First-principles data

At the HSE06+D3 level, SiSe2 (C2/c) shows a theoretical band gap of 2.94 eV. In experiments on SiSe2 (phase not stated), the band gap is 2.4 eV. According to HSE12s, IrPtNi2Ge2 (P4mm, #99) has a theoretical band gap of 0.00 eV. According to PET-OMat-S (machine-learned potential), V5Ru3 (Cmmm, #65) has a mean atomic volume of 13.5 A^3/atom. At the DFT (LDA) level, V5WC3 (P3m1, #156) (with the lattice vectors of Nb5WC3) (remark: doubtful: a control may not isolate what it is meant to, or may not be quite as described) shows a mean density of states in a window of roughly ±0.2 eV centred on EF of 0.787 states/eV per atom. At the DFT-r2SCAN level, ordered GaP0.25As0.5Sb0.25 (I-4, #82) shows a softest optical mode frequency at q = 0 (negative if unstable) of 78.95 cm⁻¹. At the r²SCAN+D3(BJ) level, CaOF (C2/m, #12) (remark: doubtful) shows a hole effective mass (harmonic mean over directions) of 7.697 m0. According to DFT-PBEsol, LiLuTe2 (P-3m1) has a theoretical band gap of 0.78 eV. According to DFT-PBEsol, RhAgCu4 (P4/mmm, #123) (remark: without LO-TO splitting) has a maximum zone-center phonon frequency (no LO-TO splitting) of 251 cm⁻¹.